Calculated properties

Crystal  Space group  System  Theory  Remark  Result  experiment
P6 Pb1 Sn2 Zn3  P-4m2  -  PET-MAD-S 1.6 (machine-learned potential)  -  mean atomic volume 23.1 A^3/atom  -
rock-salt ScBi  Fm-3m  (001) surface, 5.9 Å film  BLYP  -  work function φ 3.74 eV  -
AgLiS  F-43m  -  PBE+D3(BJ)  -  mean atomic volume 17.1 A^3/atom  -
ordered Ta3Sn0.5Ge0.5  Pm-3  -  DFT-PBEsol  doubtful  average DOS within approximately ±0.4 eV of the Fermi level 0.887 states/eV per atom  -
Co5 O8  F-43m  Zn on the Co site (4-fold site), substitution level 1/10  DFT (LDA)  doubtful  average DOS within approximately ±0.4 eV of the Fermi level 0.682 states/eV per atom; spin polarization near EF -46.24 %  -
Mo1 Re1 S8 W2  Pmm2  Ta on the W site (site 1 of 2), substitution level 1/4  PBE+D3(BJ)  -  average DOS within approximately ±0.4 eV of the Fermi level 0.131 states/eV per atom  -
TaW  Cmmm  (010) surface, 11.4 Å film  DFT-PBE  -  work function φ 4.79 eV  -
As6 Ga5 In1(010) slab  Cm  12.2 Å thin film  PBE0@PBE  -  computed lowest direct band-gap energy E_dir 2.180 eV  -
Ge3Si  P-6m2  P substituting for Ge (site 1 of 3), 1 in 24  GFN1-xTB (tight binding)  -  computed energy separation between the highest filled and lowest empty states 0.000 eV  -
Ga1 P1  -  -  DFT-PBE  -  computed width of the largest electronic gap close to EF 1.584 eV; computed energy separation between the highest filled and lowest empty states 1.584 eV  band gap 2.27 eV (zincblende, 300 K)
CdHfCl6  R3  sheet, 3 layers  PBE+D3(BJ)  doubtful: the reference from which the result counts may be unsound  electron affinity 4.32 eV  -
SnSi3Ge4  I-42m  neutral Ge interstitial, 32-atom cell, from the pure elements  DFT-PBE  doubtful: it includes the strain energy of another functional's geometry  ΔEf 3.81 eV  -